Computed values

According to r²SCAN+rVV10//rev-vdW-DF2, CH3 on CO-precovered Ir(111) (7.8 CO/nm²) (1.03 nm² cell) (remark: the same calculation in rev-vdW-DF2 missed its lab check on clean surfaces; the layer rearranges into a higher form than its reference, and a lower one may exist) has a binding energy to the surface (negative if bound) of -1.76 eV and a shift in adsorption energy vs. the clean surface (positive if weaker) of 0.40 eV.
According to r²SCAN+rVV10, WCl5/hexagonal La2O3(0001) (clean) (coverage 0.83 per nm², intact) (remark: not checked against measurements) has a ΔE_ads (negative means binding) of -3.77 eV.
At the HSE06-D3//r²SCAN+rVV10 level, NO adsorbed on α-cristobalite SiO2(101) with 4.9 F per nm² (coverage 0.61 per nm², intact) (remark: not checked against measurements) shows a ΔE_ads (negative means binding) of -0.15 eV.
According to optB88-vdW//rev-vdW-DF2, Ni(CO)4 adsorbed on Ni/Si-terminated NiSi(111) precovered with 3.5 CH3 per nm² (1.16 nm² cell) (remark: the same calculation in rev-vdW-DF2 missed its lab check on clean surfaces) has a binding energy to the surface (negative if bound) of -0.53 eV.
According to rev-vdW-DF2//r²SCAN+rVV10, Hf(NMe2)4 adsorbed on hydroxylated monoclinic ZrO2(-111), with 2.3 terminal OH, 2.3 bridging OH and 2.3 H2O per nm² (coverage 0.75 per nm², intact) (remark: not checked against measurements; partly dissociated, with a bond stretched by over 18%; at best metastable, as a reacted form is lower in r2SCAN+rVV10; a bond of the surface opens) has a ΔE_ads (negative means binding) of -1.11 eV.
According to r²SCAN+rVV10, GaN(0001) with OH on three of every four top Ga atoms and H2O on the fourth, with adsorbed SiHCl3 (coverage 0.95 per nm², intact) (remark: not checked against measurements; the slab has an unscreened polarization field; the surface is metastable, as it has a lower form; at best metastable, as a reacted form is lower in r2SCAN+rVV10) has a ΔE_ads (negative means binding) of -0.40 eV.
According to rev-vdW-DF2, Ru(Me-amd)2(CO)2 adsorbed on Ru(0001) precovered with 23.9 B per nm² (1.59 nm² cell, Me-amd: N,N'-dimethylacetamidinate) (remark: this method missed its lab check on clean surfaces; the surface itself rearranges; the search may have missed a lower arrangement of the layer) has a binding energy to the surface (negative if bound) of -2.92 eV.
According to r²SCAN+rVV10//rev-vdW-DF2, Sc(MeCp)3 adsorbed on Al/Sc-terminated Al3Sc(111) precovered with 2.5 CH3CH(CH2)CH3 per nm² (2.03 nm² cell) (remark: the same calculation in rev-vdW-DF2 missed its lab check on clean surfaces) has a binding energy to the surface (negative if bound) of -1.60 eV and a shift in adsorption energy vs. the clean surface (positive if weaker) of 0.04 eV.
At the r²SCAN+rVV10 level, (CH3)3SiN(CH3)2 adsorbed on bare Re(0001) (coverage 0.95 per nm², intact) (remark: this method missed its lab check) shows a ΔE_ads (negative means binding) of -1.44 eV.
According to HSE06-D3//r²SCAN+rVV10, H2O2 on clean β-Si3N4(0001) (coverage 0.67 per nm², intact) (remark: not checked against measurements; the surface is metastable, as it has a lower form; at best metastable, as a reacted form is lower in r2SCAN+rVV10) has a ΔE_ads (negative means binding) of -1.98 eV.
At the HSE06-D3//r²SCAN+rVV10 level, Hf(NEtMe)4 adsorbed on bare wurtzite ZnO(10-10) (coverage 0.54 per nm², intact) (remark: not checked against measurements) shows a ΔE_ads (negative means binding) of -3.90 eV.
At the ωB97M-V//r²SCAN+rVV10 level, CoCp(CO)2 adsorbed on bare bixbyite In2O3(111) (coverage 0.56 per nm², intact) (remark: not checked against measurements) shows a ΔE_ads (negative means binding) of -1.19 eV.